Simulation summary

## 3C-SiC, substitutional B impurity at the C site, charge state -1, free-carrier scattering neglected
r2SCAN + T-matrix and Boltzmann transport results
remark: this method missed its lab check on dopants that give free carriers; the defect's scattering is probably a little low; the change in the bonds probably reaches beyond the atoms calculated
defect density required to reduce the lattice thermal conductivity by 10% at room temperature: 1.1e+20 per cm³